Simulation summary

1. SrCd2As2 (P-3m1): HSE03 theoretical direct gap E<sub>g</sub>,dir 0.673 eV
2. MgSnZn<sub>2</sub>O<sub>4</sub> (Cm, no. 8), +1.5% uniaxial strain along [001]: DFT-LDA theoretical direct gap E<sub>g</sub>,dir 1.606 eV
3. MgScGaO4 (R3m), -0.5% uniaxial strain along [0001]: DFT (PBEsol) theoretical direct gap E<sub>g</sub>,dir 3.299 eV
4. Pb2ZrHfO6 (R3m): DFT (PBE) theoretical direct gap E<sub>g</sub>,dir 3.067 eV
5. wurtzite gallium monoarsenide (P6<sub>3</sub>mc, no. 186): PW91 (remark: doubtful: the gap is so narrow that the bands may be crossed or inverted) theoretical direct gap E<sub>g</sub>,dir 0.102 eV; vs measured: GaAs (sphalerite, F-43m): band gap = 1.43 eV (at Γ)
6. CuAu-ordered AlGaAs2 (P-4m2): TPSS theoretical direct gap E<sub>g</sub>,dir 1.129 eV
7. scandium orthoaluminate (C2/m, no. 12), +4.5% biaxial strain in the (001) plane: DFT (PBEsol) theoretical direct gap E<sub>g</sub>,dir 3.977 eV
8. Pb<sub>2</sub>ZrSnO<sub>6</sub> (Fm-3m, no. 225): DFT (PBE) theoretical direct gap E<sub>g</sub>,dir 2.592 eV
9. YSc<sub>4</sub>In<sub>3</sub>N<sub>8</sub> (Pm, no. 6), +2% biaxial strain in the (001) plane, other dimensions held: HSE06 hybrid DFT theoretical direct gap E<sub>g</sub>,dir 2.257 eV
10. Mg<sub>3</sub>Zn<sub>5</sub>SSe<sub>7</sub> (Pm, no. 6), -1.5% biaxial strain in the (010) plane: PBE0@PBE theoretical direct gap E<sub>g</sub>,dir 3.347 eV
11. K<sub>3</sub>NaCr<sub>2</sub>O<sub>8</sub> (P-3m1, no. 164), +3% uniaxial strain along [0001]: DFT-LDA theoretical direct gap E<sub>g</sub>,dir 2.897 eV
12. LaCN (C2/m): DFT-LDA (remark: doubtful: the gap is so narrow that the bands may be crossed or inverted) theoretical direct gap E<sub>g</sub>,dir 0.555 eV